Computed values

PBEsol gives Ga3AlAs3Sb (space group R3m) a softest optical mode frequency at q = 0 (negative if unstable) of 40.83 cm^-1.
r2SCAN gives Ir2 Mo1 Zn1 (space group P4/mmm, tetragonal) a softest optical mode frequency at q = 0 (negative if unstable) of 107.4 cm^-1.